{"compound": "4H-silicon carbide", "system": "Mg atom occupying a Si lattice site (Mg_Si), 4H polytype, charge 0, spin 1, on the quasi-cubic site of Si, about Cs symmetry, nucleus: C with 3 Si at 1.84 to 1.85 Å and 1 Mg at 2.11 Å, 3.47 Å from the atom with the most spin, mean of 2 alike", "method": "HSE06", "principal ¹³C hyperfine value (smallest in size) [MHz]": 0.10, "principal ¹³C hyperfine value (middle in size) [MHz]": -1.67, "principal ¹³C hyperfine value (largest in size) [MHz]": 52.8, "core-polarization part of the isotropic ¹³C hyperfine coupling [MHz]": -21.5}
{"compound": "dissociation of CHC* into CH* and C* on Si-terminated C49 TiSi2(021) (lattice parameters a < c < b)", "method": "harmonic transition-state theory on RPBE//rev-vdW-DF2", "log10 of the forward rate constant in s⁻¹ (200 °C)": 5.0, "log10 of the forward rate constant in s⁻¹ (300 °C)": 6.4, "log10 of the forward rate constant in s⁻¹ (400 °C)": 7.4, "log10 of the backward rate constant in s⁻¹ (300 °C, per site at unit coverages)": 0.6}
{"compound": "amorphous Ga-Zn mixed oxide with a molar Ga-to-Zn ratio of 1:2", "system": "Ga atom (bonded to 4 O; 3.36 Å from the defect) at an O vacancy holding two H (charge +2; as one H on metal and a hydroxyl; the missing O was bonded to 1 Ga and 3 Zn; nearest metals Ga at 1.9 Å, Zn at 1.9 Å, Zn at 2.1 Å, Zn at 2.8 Å and Zn at 3.3 Å)", "method": "r2SCAN", "remark": "not checked against measurements; a learned potential made the glass; without the cell's charged background, about 0.2 eV higher per unit of positive charge; with the core hole its sign may differ", "initial-state Ga 1s binding-energy shift (relative to its element's mean in the defect-free film) [eV]": -0.27, "initial-state Ga 1s binding-energy shift (relative to the same atom without the defect) [eV]": -0.02}
{"compound": "Cu2O(100) with a bridging OH density of 5.6 nm⁻², as a model of the native oxide on Cu", "system": "(cyclopentadienyl)trimethoxohafnium adsorbed, A = 1.43 nm² per cell", "method": "rev-vdW-DF2//r2SCAN+rVV10", "remark": "not checked against measurements", "molecular adsorption energy (negative if bound) [eV]": -0.92}
{"compound": "H3O⁺-assisted cleavage of the Ta–O bond by HF in water for the TaO(OH)2-OTaO(OH)2 cluster model of Ta2O5", "system": "3 extra explicit H2O, [preassociated etchant] = 1 M, via initial coordination of the entering group to the metal", "method": "LC-ωPBE-D3(BJ)/SMD//B3LYP-D4", "remark": "this method missed its lab check; the change with temperature is unreliable; the metal has fewer neighbors than in many solids, so may react far more easily than its film; the metal may hold too few waters; ωB97M-V's barriers on metals are below measured ones; forms with a further bridge, which can be much lower, were left out", "log10 of the Eyring rate per bond in s⁻¹ (80 °C, 1 mol/L of preassociated etchant)": 2.0}
{"compound": "the gas-phase reaction ZrEt(OMe)3 → Zr(OMe)3 + Et", "method": "a collision-limit estimate on CCSD(T)//PBE0-D3(BJ)", "remark": "not checked against measurements", "log10 of an upper bound on the high-pressure rate constant in s⁻¹ (200 °C)": -10.4, "log10 of an upper bound on the high-pressure rate constant in s⁻¹ (300 °C)": -5.1, "log10 of an upper bound on the high-pressure rate constant in s⁻¹ (400 °C)": -1.3}
{"compound": "freestanding (100)-oriented HfO2 thin film 8 cation layers thick, cut from the ferroelectric orthorhombic Pca2_1 phase", "system": "polar c axis, 2 O replaced with F (2 F per O) on each face of a 25 Å² surface cell", "method": "r2SCAN+rVV10", "remark": "not checked against measurements", "spacing between cation layers 1 and 2 (counted from the surface, mean of both faces) [Å]": 2.637, "spacing between cation layers 2 and 3 (counted from the surface, mean of both faces) [Å]": 2.613, "spacing between cation layers 3 and 4 (counted from the surface, mean of both faces) [Å]": 2.612, "spacing between cation layers 4 and 5 (counted from the surface, mean of both faces) [Å]": 2.612}
{"compound": "reaction Ti(N(CH3)2)3(Cp)* → Ti(CH3NCH2)(N(CH3)2)2(Cp)* + H* on Al-terminated Al3Ti(110)", "method": "RPBE//rev-vdW-DF2", "remark": "the reactant is unbound in this method, so this means little", "activation barrier from the adsorbed reactant [eV]": 1.65}